formula	system	functional	remark	relative change in interlayer spacing from the bulk value for cation layers 1 and 2 (layer 1 at the surface, mean of the two faces) [%]	relative change in interlayer spacing from the bulk value for cation layers 2 and 3 (layer 1 at the surface, mean of the two faces) [%]
a free-standing (-111) film of 5 cation layers cut from monoclinic (P21/c) HfO2	with 1 HF taken up on each face per 44 Å² cell	r2SCAN+rVV10	not checked against measurements	-0.6	0.0